WC run on PdCu2Al [F-43m] finished: density of states within about 0.2 eV of the Fermi energy = 0.315 states/eV per atom, average vF = 10.79 10⁵ m/s